Relaxed structures from a DFT study of Ga on Si's site at the threading edge (a-type) dislocation in SiC (P63mc)

They can include metastable forms and reference structures, such as a clean host or a free molecule. Learned potentials proposed many of the starting structures, and made any amorphous part.

The defect in the dipole's cell (C240GaSi239, charge +1), relaxed in r2SCAN:
480
Lattice="13.9724 -16.1839 0.0157 16.7774 16.1839 -0.0009 0 0 10.0766" pbc="T T T"
Si 19.762 -5.754 0.014
Si 3.013 -3.263 0.005
Si 8.911 -3.337 0.008
Si 11.861 -3.204 0.009
Si 9.951 -0.53 0.009
Si 12.959 -0.45 0.009
Si 16.007 -0.39 0.02
Si 23.295 -0.322 0.03
Si 4.039 2.111 0.009
Si 7.64 2.093 0.024
Si 10.837 2.239 0.007
Si 13.913 2.319 0.008
Si 16.896 2.428 0.016
Si 19.778 2.608 0.008
Si 9.002 4.908 0.004
Si 12.118 4.998 0.003
Si 15.166 5.07 0.007
Si 18.166 5.155 0.006
Si 21.173 5.203 0.007
Si 4.815 -0.767 0.075
Si 7.123 -0.807 0.112
Si 19.157 -0.285 0.1
C 5.966 -3.467 1.85
C 14.832 -13.964 1.898
C 10.417 -11.256 1.886
C 13.487 -11.276 1.896
C 16.62 -11.309 1.907
C 8.996 -8.597 1.88
C 12.037 -8.609 1.891
C 15.117 -8.587 1.9
C 18.234 -8.566 1.908
C 21.332 -8.548 1.911
C 7.486 -6.012 1.875
C 10.51 -5.969 1.886
C 13.538 -5.905 1.896
C 16.628 -5.842 1.901
C 22.906 -5.774 1.906
C 19.768 -5.733 1.914
C 8.921 -3.377 1.883
C 3.029 -3.256 1.887
C 11.865 -3.229 1.897
C 14.901 -3.164 1.899
C 18.039 -3.051 1.905
C 24.618 -3.091 1.902
C 21.396 -2.964 1.893
C 7.323 -0.773 1.931
C 4.689 -0.671 1.927
C 10.046 -0.553 1.888
C 1.838 -0.489 1.874
C 12.979 -0.458 1.894
C 15.986 -0.387 1.902
C 26.521 -0.417 1.893
C 29.586 -0.443 1.895
C 23.416 -0.327 1.909
C 18.952 -0.121 1.899
C 4.09 2.105 1.897
C 7.489 2.052 1.905
C 10.765 2.206 1.897
C 28.499 2.248 1.889
C 13.87 2.301 1.889
C 25.468 2.296 1.877
C 16.837 2.416 1.881
C 22.581 2.488 1.857
C 19.693 2.61 1.852
C 5.812 4.814 1.895
C 8.971 4.879 1.903
C 12.096 4.971 1.895
C 15.146 5.048 1.889
C 24.188 5.027 1.868
C 18.138 5.133 1.879
C 21.169 5.14 1.878
C 22.721 7.649 1.875
C 10.469 7.663 1.894
C 13.559 7.701 1.889
C 16.604 7.733 1.884
C 19.647 7.702 1.88
C 21.203 10.222 1.874
C 18.179 10.34 1.883
C 12.058 10.381 1.888
C 15.137 10.384 1.885
C 16.82 13.037 1.885
C 13.764 13.063 1.885
Si 13.199 -14.859 2.525
Si 11.911 -12.164 2.523
Si 15.009 -12.183 2.523
Si 10.496 -9.496 2.522
Si 13.563 -9.495 2.525
Si 16.668 -9.493 2.527
Si 19.787 -9.513 2.528
Si 9.003 -6.862 2.521
Si 5.949 -6.817 2.52
Si 12.035 -6.842 2.524
Si 15.101 -6.785 2.526
Si 18.22 -6.717 2.529
Si 21.332 -6.691 2.533
Si 7.461 -4.296 2.514
Si 4.456 -4.242 2.514
Si 10.433 -4.221 2.522
Si 13.423 -4.121 2.525
Si 16.525 -4.034 2.527
Si 22.985 -3.959 2.546
Si 26.146 -4.014 2.532
Si 19.737 -3.86 2.543
Si 5.992 -1.764 2.51
Si 8.744 -1.636 2.519
Si 3.199 -1.494 2.533
Si 11.58 -1.445 2.521
Si 14.566 -1.378 2.517
Si 17.683 -1.258 2.513
Si 24.912 -1.317 2.536
Si 27.999 -1.346 2.528
Si 5.679 0.999 2.476
Si 9.268 1.16 2.506
Si 2.358 1.261 2.506
Si 12.428 1.316 2.515
Si 15.459 1.395 2.513
Si 23.913 1.437 2.534
Si 26.91 1.354 2.522
Si 18.378 1.538 2.489
Si 4.199 3.919 2.503
Si 7.41 3.891 2.502
Si 10.584 4.012 2.513
Si 13.672 4.094 2.518
Si 25.638 4.066 2.518
Si 16.685 4.182 2.518
Si 22.653 4.239 2.524
Si 19.657 4.32 2.53
Si 8.927 6.715 2.518
Si 12.033 6.775 2.52
Si 15.095 6.824 2.521
Si 24.231 6.764 2.518
Si 18.12 6.867 2.522
Si 21.178 6.857 2.522
Si 19.667 9.428 2.521
Si 10.487 9.48 2.519
Si 13.589 9.487 2.518
Si 16.64 9.486 2.52
Si 18.273 12.09 2.521
Si 15.26 12.154 2.517
Si 17.063 14.811 2.515
Si 21.095 1.845 2.648
Si 21.903 -1.29 2.659
C 5.967 -1.855 4.327
C 13.248 -14.864 4.424
C 11.933 -12.171 4.418
C 15.029 -12.186 4.423
C 10.505 -9.504 4.413
C 13.574 -9.5 4.421
C 16.675 -9.494 4.429
C 19.79 -9.527 4.436
C 9.007 -6.872 4.405
C 12.037 -6.851 4.416
C 5.946 -6.828 4.4
C 15.101 -6.789 4.427
C 18.223 -6.72 4.436
C 21.334 -6.703 4.439
C 4.45 -4.271 4.386
C 7.463 -4.326 4.391
C 10.432 -4.243 4.405
C 13.409 -4.13 4.422
C 16.515 -4.034 4.433
C 26.172 -4.027 4.431
C 19.75 -3.845 4.446
C 8.771 -1.71 4.4
C 3.242 -1.517 4.408
C 11.544 -1.47 4.416
C 14.532 -1.396 4.415
C 28.06 -1.359 4.421
C 17.642 -1.288 4.417
C 21.957 -1.305 4.407
C 24.984 -1.325 4.412
C 5.641 1.068 4.418
C 9.254 1.166 4.424
C 2.399 1.264 4.416
C 12.383 1.306 4.421
C 26.96 1.342 4.416
C 15.409 1.383 4.417
C 23.956 1.411 4.411
C 18.31 1.564 4.413
C 21.105 1.682 4.378
C 4.205 3.926 4.412
C 7.405 3.862 4.416
C 10.574 4.001 4.418
C 13.658 4.077 4.418
C 25.652 4.054 4.412
C 16.671 4.17 4.413
C 22.662 4.224 4.391
C 19.642 4.295 4.408
C 8.923 6.699 4.421
C 12.034 6.759 4.418
C 15.095 6.81 4.413
C 21.172 6.845 4.399
C 24.235 6.76 4.403
C 18.116 6.856 4.404
C 19.665 9.415 4.398
C 10.498 9.46 4.422
C 13.601 9.475 4.414
C 16.648 9.477 4.406
C 15.288 12.142 4.409
C 18.292 12.078 4.4
C 17.118 14.795 4.41
C 22.999 -3.995 4.451
Si 14.866 -13.97 5.046
Si 10.433 -11.266 5.041
Si 13.504 -11.283 5.043
Si 16.628 -11.315 5.041
Si 9 -8.603 5.041
Si 12.041 -8.617 5.043
Si 15.119 -8.595 5.044
Si 18.235 -8.579 5.047
Si 21.332 -8.564 5.05
Si 7.484 -6.03 5.04
Si 10.505 -5.984 5.043
Si 13.529 -5.916 5.044
Si 16.623 -5.851 5.047
Si 19.773 -5.751 5.047
Si 5.962 -3.515 5.044
Si 8.909 -3.429 5.048
Si 3.054 -3.271 5.034
Si 11.837 -3.246 5.043
Si 14.875 -3.176 5.045
Si 24.657 -3.1 5.047
Si 4.801 -0.691 5.002
Si 12.913 -0.47 5.043
Si 15.916 -0.375 5.026
Si 23.495 -0.367 5.015
Si 26.595 -0.431 5.038
Si 18.834 -0.081 5.038
Si 7.481 2.01 5.04
Si 4.094 2.116 5.024
Si 10.738 2.203 5.039
Si 28.538 2.238 5.044
Si 13.826 2.291 5.042
Si 25.503 2.28 5.042
Si 16.785 2.42 5.041
Si 22.581 2.465 5.013
Si 19.715 2.562 5.025
Si 5.812 4.8 5.032
Si 8.961 4.857 5.03
Si 12.083 4.96 5.037
Si 15.131 5.044 5.039
Si 24.194 5.024 5.036
Si 18.135 5.13 5.041
Si 21.172 5.124 5.031
Si 10.473 7.646 5.036
Si 22.719 7.64 5.037
Si 13.561 7.694 5.038
Si 16.607 7.73 5.039
Si 19.648 7.698 5.038
Si 21.202 10.209 5.039
Si 18.19 10.335 5.036
Si 12.075 10.371 5.037
Si 15.154 10.378 5.037
Si 16.855 13.029 5.035
Si 13.804 13.055 5.032
Si 22.924 -5.801 5.054
Si 18.033 -3.07 5.052
Si 21.46 -2.975 5.062
Si 7.287 -1.034 5.1
Si 9.971 -0.568 5.063
Si 1.916 -0.498 5.056
Si 29.654 -0.451 5.051
C 19.483 -0.442 6.708
C 22.567 2.606 6.85
C 14.853 -13.966 6.94
C 10.426 -11.253 6.927
C 13.495 -11.271 6.933
C 16.62 -11.308 6.936
C 9.002 -8.581 6.921
C 12.039 -8.597 6.93
C 15.117 -8.584 6.937
C 18.234 -8.581 6.945
C 21.333 -8.562 6.949
C 7.487 -5.999 6.915
C 10.502 -5.948 6.925
C 13.534 -5.892 6.934
C 16.63 -5.84 6.944
C 19.765 -5.758 6.948
C 5.961 -3.495 6.905
C 8.882 -3.354 6.914
C 3.047 -3.271 6.904
C 11.834 -3.219 6.927
C 14.898 -3.148 6.937
C 18.06 -3.051 6.949
C 24.62 -3.104 6.945
C 5.14 -0.78 6.875
C 6.781 -0.808 6.887
C 9.817 -0.555 6.939
C 2.036 -0.504 6.938
C 12.889 -0.469 6.929
C 15.972 -0.402 6.908
C 23.578 -0.433 6.869
C 26.601 -0.432 6.931
C 29.676 -0.449 6.939
C 4.098 2.116 6.927
C 7.578 2.086 6.938
C 10.786 2.226 6.936
C 28.524 2.245 6.933
C 13.858 2.308 6.936
C 25.487 2.288 6.928
C 16.807 2.455 6.931
C 19.684 2.597 6.902
C 5.823 4.792 6.933
C 8.988 4.893 6.926
C 12.101 4.985 6.93
C 15.143 5.067 6.927
C 24.191 5.055 6.916
C 18.139 5.158 6.918
C 21.15 5.182 6.903
C 10.472 7.667 6.932
C 13.563 7.711 6.928
C 16.607 7.747 6.921
C 19.641 7.73 6.912
C 22.717 7.671 6.913
C 21.2 10.232 6.911
C 12.063 10.383 6.93
C 15.148 10.392 6.923
C 18.184 10.351 6.915
C 16.851 13.04 6.918
C 13.785 13.063 6.922
C 22.9 -5.777 6.955
C 21.376 -2.967 6.967
Si 4.587 -2.487 7.546
Si 19.663 -2.15 7.534
Si 24.099 3.322 7.546
Si 16.51 -13.11 7.569
Si 13.343 -13.05 7.566
Si 11.981 -10.371 7.563
Si 15.075 -10.39 7.565
Si 18.221 -10.436 7.568
Si 8.955 -10.316 7.561
Si 7.487 -7.714 7.561
Si 10.521 -7.705 7.563
Si 13.569 -7.689 7.564
Si 16.665 -7.671 7.566
Si 19.778 -7.625 7.569
Si 5.962 -5.177 7.562
Si 8.968 -5.1 7.567
Si 11.976 -5.006 7.563
Si 15.039 -4.96 7.564
Si 18.157 -4.889 7.568
Si 24.501 -4.892 7.567
Si 21.345 -4.826 7.572
Si 7.352 -2.548 7.569
Si 10.258 -2.335 7.565
Si 13.277 -2.259 7.564
Si 16.383 -2.196 7.569
Si 26.258 -2.207 7.563
Si 23.105 -2.129 7.562
Si 3.757 0.343 7.566
Si 8.092 0.336 7.587
Si 0.557 0.447 7.559
Si 11.231 0.454 7.572
Si 14.268 0.542 7.575
Si 25.154 0.509 7.555
Si 28.203 0.476 7.567
Ga 22.449 0.862 7.61
Si 5.829 2.924 7.57
Si 9.112 3.088 7.56
Si 12.254 3.2 7.565
Si 27.051 3.166 7.563
Si 15.261 3.319 7.577
Si 18.208 3.458 7.573
Si 21.166 3.493 7.556
Si 7.381 5.765 7.555
Si 10.511 5.855 7.557
Si 13.593 5.936 7.561
Si 16.621 6.008 7.564
Si 19.647 6.025 7.561
Si 22.7 5.958 7.558
Si 21.188 8.523 7.558
Si 8.909 8.572 7.558
Si 12.018 8.593 7.557
Si 15.09 8.628 7.558
Si 18.138 8.614 7.558
Si 19.732 11.171 7.556
Si 13.636 11.287 7.554
Si 16.704 11.274 7.555
Si 18.427 13.908 7.554
Si 15.382 13.963 7.552
Si 17.092 0.785 7.652
Si 19.767 0.984 7.689
C 8.94 -10.314 9.442
C 7.489 -7.698 9.44
C 5.965 -5.148 9.434
C 8.985 -5.082 9.448
C 4.529 -2.473 9.429
C 7.409 -2.506 9.432
C 3.567 0.37 9.435
C 8.294 0.375 9.442
C 20.344 0.904 9.442
C 27.012 3.178 9.449
C 24.063 3.312 9.424
C 18.264 3.422 9.433
C 21.171 3.53 9.419
C 16.637 5.999 9.447
C 19.651 6.027 9.439
C 22.706 5.975 9.435
C 21.192 8.531 9.44
C 15.087 8.63 9.45
C 18.134 8.614 9.445
C 19.717 11.174 9.445
C 16.686 11.281 9.448
C 18.375 13.918 9.445
C 15.331 13.971 9.447
C 14.428 -15.725 9.458
C 16.48 -13.101 9.472
C 13.304 -13.04 9.46
C 11.965 -10.363 9.455
C 15.064 -10.382 9.466
C 18.222 -10.435 9.474
C 10.52 -7.698 9.45
C 13.568 -7.678 9.461
C 16.667 -7.663 9.468
C 19.776 -7.609 9.476
C 11.99 -4.989 9.458
C 15.051 -4.947 9.463
C 18.16 -4.874 9.471
C 24.477 -4.87 9.469
C 21.323 -4.797 9.477
C 10.308 -2.309 9.453
C 13.322 -2.237 9.461
C 16.404 -2.171 9.469
C 26.204 -2.191 9.464
C 19.604 -2.06 9.473
C 23.026 -2.105 9.47
C 11.349 0.473 9.451
C 14.389 0.539 9.459
C 24.992 0.537 9.457
C 28.109 0.486 9.458
C 17.413 0.657 9.456
C 21.952 0.83 9.501
C 5.835 2.883 9.468
C 9.15 3.104 9.468
C 12.306 3.21 9.46
C 15.336 3.299 9.453
C 7.384 5.769 9.462
C 10.524 5.866 9.461
C 13.613 5.938 9.455
C 8.904 8.586 9.461
C 12.013 8.603 9.455
C 13.614 11.296 9.45
Si 14.802 -13.961 10.085
Si 13.473 -11.266 10.083
Si 16.603 -11.304 10.087
Si 10.406 -11.243 10.079
Si 8.993 -8.576 10.078
Si 12.032 -8.592 10.081
Si 15.11 -8.58 10.083
Si 18.232 -8.576 10.086
Si 21.332 -8.551 10.089
Si 7.487 -5.977 10.08
Si 10.507 -5.943 10.081
Si 13.538 -5.886 10.082
Si 16.631 -5.838 10.083
Si 22.891 -5.755 10.086
Si 5.96 -3.431 10.064
Si 14.91 -3.147 10.083
Si 18.06 -3.053 10.081
Si 24.58 -3.066 10.083
Si 21.343 -2.937 10.075
Si 1.903 -0.493 10.068
Si 26.481 -0.411 10.082
Si 29.586 -0.439 10.085
Si 25.438 2.305 10.073
Si 28.473 2.253 10.08
Si 22.532 2.527 10.07
Si 5.822 4.791 10.072
Si 24.174 5.047 10.069
Si 10.474 7.682 10.076
Si 13.563 7.722 10.077
Si 19.648 7.74 10.081
Si 22.724 7.685 10.077
Si 16.61 7.75 10.079
Si 21.203 10.252 10.078
Si 12.047 10.402 10.073
Si 15.133 10.402 10.075
Si 18.172 10.355 10.078
Si 13.746 13.079 10.071
Si 16.812 13.051 10.076

The defect in the perfect supercell (C240GaSi239, charge -1), relaxed in r2SCAN:
480
Lattice="15.3883 -15.992 0 15.3883 15.992 0 0 0 10.0766" pbc="T T T"
Ga 0 0 0.009
C 13.85 -13.326 1.888
C 16.927 -13.326 1.888
C 12.31 -10.658 1.888
C 15.388 -10.66 1.886
C 18.467 -10.658 1.888
C 7.695 -7.996 1.887
C 10.772 -7.994 1.887
C 13.85 -7.995 1.887
C 16.927 -7.995 1.887
C 20.005 -7.994 1.887
C 6.156 -5.331 1.887
C 9.233 -5.33 1.887
C 12.311 -5.33 1.887
C 15.388 -5.33 1.887
C 18.466 -5.33 1.887
C 21.543 -5.33 1.887
C 24.62 -5.331 1.887
C 4.617 -2.666 1.886
C 7.695 -2.666 1.887
C 10.773 -2.665 1.887
C 13.85 -2.665 1.887
C 16.927 -2.665 1.887
C 20.004 -2.665 1.887
C 23.081 -2.666 1.887
C 26.159 -2.666 1.886
C 3.078 -0.001 1.888
C 6.159 -0.001 1.887
C 9.235 0 1.887
C 12.312 0 1.887
C 15.388 0 1.887
C 18.465 0 1.887
C 21.542 0 1.887
C 24.618 -0.001 1.888
C 27.699 -0.001 1.888
C 4.617 2.666 1.887
C 7.695 2.665 1.887
C 10.772 2.665 1.887
C 13.85 2.665 1.887
C 16.927 2.665 1.887
C 20.004 2.665 1.887
C 23.082 2.665 1.887
C 26.159 2.666 1.888
C 6.155 5.331 1.887
C 9.233 5.33 1.887
C 12.31 5.33 1.887
C 15.388 5.33 1.887
C 18.466 5.33 1.887
C 21.544 5.33 1.887
C 24.621 5.331 1.887
C 7.694 7.996 1.887
C 10.77 7.994 1.888
C 13.849 7.995 1.887
C 16.928 7.995 1.887
C 20.006 7.995 1.887
C 12.308 10.658 1.888
C 15.388 10.66 1.888
C 18.468 10.658 1.888
C 13.849 13.327 1.888
C 16.928 13.327 1.888
C 0 0 2.004
Si 15.388 -14.225 2.535
Si 13.85 -11.555 2.515
Si 16.926 -11.555 2.516
Si 9.234 -8.885 2.518
Si 12.311 -8.886 2.518
Si 15.388 -8.888 2.517
Si 18.466 -8.886 2.518
Si 21.543 -8.885 2.518
Si 7.694 -6.219 2.518
Si 10.772 -6.219 2.518
Si 13.85 -6.22 2.518
Si 16.927 -6.22 2.518
Si 20.005 -6.219 2.518
Si 23.083 -6.219 2.518
Si 6.153 -3.552 2.517
Si 9.232 -3.553 2.518
Si 12.31 -3.554 2.518
Si 15.388 -3.554 2.518
Si 18.466 -3.554 2.518
Si 21.545 -3.553 2.518
Si 24.624 -3.552 2.517
Si 1.53 -0.883 2.535
Si 4.611 -0.887 2.515
Si 7.693 -0.888 2.518
Si 10.772 -0.888 2.518
Si 13.85 -0.888 2.518
Si 16.927 -0.888 2.518
Si 20.005 -0.888 2.518
Si 23.084 -0.888 2.518
Si 26.165 -0.887 2.515
Si 29.246 -0.883 2.535
Si 3.072 1.774 2.517
Si 6.152 1.776 2.518
Si 9.232 1.777 2.518
Si 12.31 1.777 2.518
Si 15.388 1.777 2.518
Si 18.466 1.777 2.518
Si 21.545 1.777 2.518
Si 24.624 1.776 2.518
Si 27.704 1.774 2.517
Si 4.614 4.44 2.518
Si 7.692 4.441 2.518
Si 10.771 4.442 2.518
Si 13.849 4.443 2.518
Si 16.927 4.443 2.518
Si 20.006 4.442 2.518
Si 23.084 4.441 2.518
Si 26.163 4.44 2.518
Si 9.232 7.107 2.518
Si 12.31 7.109 2.518
Si 15.388 7.11 2.518
Si 18.466 7.109 2.518
Si 21.544 7.107 2.518
Si 10.772 9.774 2.518
Si 13.85 9.776 2.518
Si 16.927 9.776 2.518
Si 20.004 9.774 2.518
Si 12.315 12.441 2.515
Si 15.388 12.444 2.517
Si 18.462 12.441 2.515
C 15.388 -14.203 4.432
C 13.848 -11.545 4.41
C 16.928 -11.545 4.41
C 9.233 -8.884 4.413
C 12.31 -8.882 4.413
C 15.388 -8.882 4.412
C 18.466 -8.882 4.413
C 21.543 -8.884 4.413
C 7.695 -6.22 4.413
C 10.772 -6.218 4.413
C 13.85 -6.218 4.412
C 16.927 -6.218 4.413
C 20.005 -6.218 4.413
C 23.081 -6.22 4.413
C 6.157 -3.555 4.412
C 9.234 -3.554 4.413
C 12.311 -3.553 4.413
C 15.388 -3.553 4.413
C 18.465 -3.553 4.413
C 21.543 -3.554 4.413
C 24.619 -3.555 4.412
C 1.549 -0.895 4.432
C 4.621 -0.89 4.41
C 7.697 -0.889 4.413
C 10.773 -0.888 4.413
C 13.85 -0.888 4.413
C 16.927 -0.888 4.413
C 20.003 -0.888 4.413
C 23.08 -0.889 4.413
C 26.155 -0.89 4.41
C 29.227 -0.895 4.432
C 3.077 1.777 4.414
C 6.155 1.777 4.413
C 9.233 1.777 4.413
C 12.311 1.777 4.413
C 15.388 1.777 4.413
C 18.466 1.777 4.413
C 21.543 1.777 4.413
C 24.621 1.776 4.413
C 27.699 1.776 4.414
C 4.616 4.442 4.413
C 7.694 4.442 4.413
C 10.772 4.442 4.413
C 13.849 4.442 4.413
C 16.927 4.442 4.413
C 20.005 4.442 4.413
C 23.083 4.442 4.413
C 26.16 4.442 4.413
C 9.232 7.107 4.413
C 12.31 7.107 4.413
C 15.388 7.107 4.413
C 18.466 7.107 4.413
C 21.545 7.106 4.413
C 10.77 9.771 4.413
C 13.849 9.772 4.413
C 16.927 9.772 4.413
C 20.007 9.771 4.413
C 12.307 12.435 4.41
C 15.388 12.438 4.414
C 18.47 12.435 4.41
Si 13.851 -13.323 5.042
Si 16.925 -13.324 5.041
Si 12.312 -10.662 5.036
Si 15.388 -10.663 5.036
Si 18.464 -10.662 5.036
Si 7.695 -7.996 5.036
Si 10.773 -7.996 5.036
Si 13.85 -7.997 5.036
Si 16.927 -7.997 5.036
Si 20.004 -7.996 5.037
Si 6.155 -5.33 5.036
Si 9.233 -5.33 5.036
Si 12.311 -5.331 5.036
Si 15.388 -5.331 5.036
Si 18.466 -5.331 5.036
Si 21.544 -5.33 5.037
Si 24.621 -5.33 5.037
Si 4.615 -2.665 5.036
Si 7.693 -2.665 5.036
Si 10.771 -2.665 5.036
Si 13.849 -2.666 5.036
Si 16.927 -2.666 5.036
Si 20.005 -2.665 5.036
Si 23.083 -2.665 5.036
Si 26.161 -2.665 5.036
Si 0 0 5.048
Si 3.079 -0.003 5.041
Si 6.154 -0.001 5.036
Si 9.232 0 5.037
Si 12.31 0 5.036
Si 15.388 0 5.036
Si 18.466 0 5.037
Si 21.544 -0.001 5.037
Si 24.623 -0.002 5.036
Si 27.697 -0.003 5.042
Si 4.612 2.663 5.038
Si 7.691 2.664 5.037
Si 10.771 2.665 5.037
Si 13.849 2.666 5.036
Si 16.927 2.666 5.037
Si 20.006 2.665 5.037
Si 23.085 2.664 5.037
Si 26.165 2.663 5.038
Si 6.153 5.329 5.037
Si 9.231 5.33 5.037
Si 12.31 5.332 5.037
Si 15.388 5.332 5.037
Si 18.467 5.332 5.037
Si 21.545 5.33 5.037
Si 24.624 5.329 5.037
Si 7.693 7.996 5.037
Si 10.771 7.996 5.037
Si 13.849 7.998 5.037
Si 16.927 7.998 5.037
Si 20.006 7.996 5.037
Si 12.31 10.663 5.036
Si 15.388 10.666 5.038
Si 18.467 10.663 5.036
Si 13.846 13.326 5.042
Si 16.931 13.326 5.042
C 13.846 -13.318 6.921
C 16.931 -13.318 6.921
C 12.309 -10.658 6.925
C 15.388 -10.659 6.925
C 18.468 -10.658 6.925
C 7.694 -7.996 6.925
C 10.771 -7.994 6.925
C 13.849 -7.994 6.925
C 16.927 -7.994 6.925
C 20.005 -7.994 6.925
C 6.156 -5.332 6.925
C 9.233 -5.33 6.925
C 12.311 -5.33 6.925
C 15.388 -5.33 6.925
C 18.466 -5.33 6.925
C 21.543 -5.33 6.925
C 24.62 -5.332 6.925
C 4.619 -2.667 6.925
C 7.696 -2.666 6.925
C 10.773 -2.665 6.925
C 13.85 -2.665 6.925
C 16.927 -2.665 6.925
C 20.004 -2.665 6.925
C 23.081 -2.666 6.925
C 26.158 -2.667 6.925
C 0 0 6.939
C 3.087 -0.001 6.921
C 6.159 0 6.925
C 9.235 0 6.925
C 12.312 0 6.925
C 15.388 0 6.925
C 18.465 0 6.925
C 21.541 0 6.925
C 24.617 0 6.925
C 27.689 -0.002 6.921
C 4.618 2.666 6.927
C 7.695 2.665 6.926
C 10.772 2.665 6.925
C 13.85 2.665 6.925
C 16.927 2.665 6.925
C 20.004 2.665 6.925
C 23.082 2.665 6.926
C 26.159 2.666 6.927
C 6.156 5.331 6.926
C 9.233 5.33 6.925
C 12.31 5.33 6.926
C 15.388 5.33 6.925
C 18.466 5.33 6.925
C 21.544 5.33 6.925
C 24.621 5.331 6.926
C 7.694 7.996 6.925
C 10.771 7.994 6.925
C 13.849 7.995 6.926
C 16.927 7.995 6.926
C 20.006 7.994 6.925
C 12.308 10.658 6.925
C 15.388 10.659 6.927
C 18.468 10.658 6.925
C 13.844 13.319 6.921
C 16.933 13.319 6.921
Si 12.312 -12.437 7.561
Si 15.388 -12.442 7.557
Si 18.464 -12.437 7.561
Si 10.772 -9.772 7.557
Si 13.85 -9.774 7.556
Si 16.927 -9.774 7.556
Si 20.004 -9.772 7.557
Si 9.233 -7.107 7.556
Si 12.311 -7.108 7.556
Si 15.388 -7.109 7.556
Si 18.466 -7.108 7.556
Si 21.544 -7.107 7.556
Si 4.615 -4.441 7.556
Si 7.693 -4.442 7.556
Si 10.771 -4.442 7.556
Si 13.849 -4.443 7.556
Si 16.927 -4.443 7.556
Si 20.005 -4.442 7.556
Si 23.083 -4.442 7.556
Si 26.161 -4.441 7.557
Si 3.074 -1.775 7.557
Si 6.154 -1.777 7.556
Si 9.232 -1.777 7.556
Si 12.31 -1.777 7.556
Si 15.388 -1.777 7.556
Si 18.466 -1.777 7.556
Si 21.544 -1.777 7.556
Si 24.623 -1.777 7.556
Si 27.702 -1.775 7.558
Si 1.55 0.895 7.565
Si 4.617 0.886 7.561
Si 7.694 0.887 7.557
Si 10.772 0.888 7.556
Si 13.85 0.889 7.556
Si 16.927 0.889 7.556
Si 20.005 0.888 7.556
Si 23.082 0.887 7.557
Si 26.16 0.886 7.561
Si 29.227 0.895 7.566
Si 6.153 3.553 7.558
Si 9.232 3.553 7.556
Si 12.31 3.554 7.556
Si 15.388 3.554 7.556
Si 18.466 3.554 7.556
Si 21.545 3.553 7.556
Si 24.623 3.553 7.558
Si 7.693 6.219 7.557
Si 10.771 6.219 7.557
Si 13.849 6.22 7.557
Si 16.927 6.22 7.556
Si 20.006 6.219 7.556
Si 23.084 6.219 7.556
Si 9.233 8.885 7.556
Si 12.309 8.884 7.557
Si 15.388 8.886 7.558
Si 18.467 8.884 7.557
Si 21.544 8.885 7.556
Si 13.847 11.55 7.561
Si 16.929 11.55 7.561
Si 15.388 14.202 7.566
C 1.631 0.942 9.416
C 29.146 0.942 9.417
C 15.388 14.109 9.417
C 12.299 -12.418 9.454
C 15.388 -12.438 9.45
C 18.477 -12.418 9.454
C 10.767 -9.765 9.451
C 13.849 -9.77 9.451
C 16.928 -9.77 9.451
C 20.009 -9.765 9.451
C 9.232 -7.105 9.451
C 12.31 -7.106 9.451
C 15.388 -7.106 9.451
C 18.466 -7.106 9.451
C 21.545 -7.105 9.451
C 4.618 -4.444 9.451
C 7.695 -4.442 9.451
C 10.772 -4.442 9.451
C 13.85 -4.442 9.451
C 16.927 -4.441 9.451
C 20.004 -4.442 9.451
C 23.082 -4.442 9.451
C 26.158 -4.444 9.451
C 3.077 -1.777 9.451
C 6.158 -1.778 9.451
C 9.235 -1.777 9.451
C 12.311 -1.777 9.451
C 15.388 -1.777 9.451
C 18.465 -1.777 9.451
C 21.542 -1.777 9.451
C 24.619 -1.778 9.451
C 27.699 -1.777 9.451
C 4.64 0.888 9.454
C 7.703 0.888 9.451
C 10.775 0.888 9.451
C 13.85 0.888 9.451
C 16.926 0.888 9.451
C 20.001 0.888 9.451
C 23.073 0.888 9.451
C 26.137 0.888 9.454
C 6.16 3.556 9.452
C 9.235 3.553 9.451
C 12.311 3.553 9.451
C 15.388 3.553 9.451
C 18.465 3.553 9.451
C 21.542 3.553 9.451
C 24.617 3.556 9.452
C 7.695 6.22 9.451
C 10.771 6.216 9.451
C 13.849 6.217 9.451
C 16.927 6.217 9.451
C 20.006 6.216 9.451
C 23.081 6.22 9.451
C 9.232 8.884 9.451
C 12.306 8.876 9.451
C 15.388 8.879 9.452
C 18.47 8.876 9.451
C 21.544 8.884 9.451
C 13.837 11.529 9.454
C 16.939 11.529 9.454
Si 13.837 -13.33 10.068
Si 16.939 -13.33 10.068
Si 12.306 -10.656 10.075
Si 15.388 -10.668 10.073
Si 18.471 -10.656 10.075
Si 7.694 -7.995 10.075
Si 10.77 -7.993 10.075
Si 13.85 -7.998 10.074
Si 16.927 -7.998 10.074
Si 20.007 -7.993 10.075
Si 6.154 -5.33 10.074
Si 9.232 -5.329 10.075
Si 12.31 -5.331 10.075
Si 15.388 -5.331 10.075
Si 18.466 -5.331 10.075
Si 21.545 -5.329 10.075
Si 24.622 -5.33 10.075
Si 4.61 -2.662 10.073
Si 7.692 -2.665 10.074
Si 10.771 -2.665 10.075
Si 13.849 -2.666 10.075
Si 16.927 -2.666 10.075
Si 20.005 -2.665 10.075
Si 23.084 -2.665 10.074
Si 26.166 -2.662 10.073
Si 3.081 0.012 10.068
Si 6.162 0.001 10.075
Si 9.236 0 10.075
Si 12.312 0 10.075
Si 15.388 0 10.075
Si 18.465 0 10.075
Si 21.541 0 10.075
Si 24.614 0.001 10.075
Si 27.696 0.012 10.068
Si 4.617 2.665 10.074
Si 7.694 2.665 10.075
Si 10.772 2.665 10.075
Si 13.85 2.665 10.075
Si 16.927 2.666 10.075
Si 20.005 2.665 10.075
Si 23.082 2.665 10.075
Si 26.16 2.665 10.074
Si 6.155 5.331 10.075
Si 9.232 5.33 10.075
Si 12.31 5.33 10.075
Si 15.388 5.331 10.075
Si 18.466 5.33 10.075
Si 21.544 5.33 10.075
Si 24.621 5.331 10.075
Si 7.694 7.997 10.075
Si 10.77 7.993 10.075
Si 13.849 7.995 10.075
Si 16.928 7.996 10.075
Si 20.006 7.993 10.075
Si 12.308 10.654 10.075
Si 15.388 10.661 10.074
Si 18.468 10.654 10.075
Si 13.858 13.318 10.068
Si 16.918 13.318 10.068
